third intermediate (INT3) in the aqueous cleavage of the W-O bond of WO$_{2}$(OH)-OWO$_{2}$OH, a cluster model of WO$_{3}$, by the HF$_{2}$⁻ anion, 4 further explicit waters, etchant at 1 mol/L, a path on which the metal first binds the new group; at this point: with the bond whole and a new group other than water on the metal
functional: ωB97M-V/SMD//B3LYP-D4
W-O Wiberg bond order (bond to the leaving group): 0.24
intrinsic atomic orbital charge on the central W: 2.13 e
intrinsic atomic orbital charge on the leaving O: -0.83 e